We ran r²SCAN+rVV10 on a (001) slab of Ag<sub>2</sub>CdSnTe<sub>4</sub> [I-42m] (terminated by a half-occupied layer of Ag over 2 Te, from the bulk band edges) and found that its VBM depth below vacuum is 4.9 eV. We ran r²SCAN+U on a (100) slab of gamma-cobalt metavanadate [P-1] (terminated by 2 O over O, 2 V and 2 O, from the bulk band edges) and found that its VBM depth below vacuum is 8.2 eV.